DFT results

Task: estimate the MACE-MPA-0 (machine-learned potential) result for Sc3Ge4 (Cmcm) (remark: without LO-TO splitting).
Answer: highest phonon wavenumber at q = 0 (without LO–TO splitting) 265 cm^-1

Task: estimate the DFT-r2SCAN result for GeSi5 (R32).
Answer: volume 20.5 Å^3/atom

Q: What does B1WC give for In5Sb3S3 (Pmm2) (on the lattice of In5As3S3) (remark: doubtful)?
A: The computed E_g^dir is 0.332 eV.

Task: estimate the DFT-r2SCAN result for Bi3PtNi (P21/m) (at 2 GPa).
Answer: maximum distance from Pt to its first-shell neighbors 3.019 Å and volumetric change -2.799 %